First-principles data

1. AgHg2GaS4 (space group Pmn21), bands: hse06, direction: slowest, kelvin: 300, field: 100, length: 50: ensemble Monte Carlo (on r²SCAN's valleys corrected by HSE06) peak electron drift velocity along the slowest direction 1.84 10⁷ cm/s, electric field at which the electron drift velocity reaches 90% of its peak, along the slowest direction 30 kV/cm, field at the electrons' peak velocity, in the slowest direction 39 kV/cm, electron velocity drop (v_peak − vd(2E_peak))/v_peak along the slowest direction 32 %, electron drift velocity at 100 kV/cm along the slowest direction 1.05 10⁷ cm/s, mean electron energy ⟨ε⟩ at an electric field of 100 kV/cm in the slowest direction 1.135 eV
2. Bi2Ti3O9 (space group P21/m, No. 11): r²SCANh (remark: with spin-orbit coupling) ΔE vs. competing phases 53 meV/atom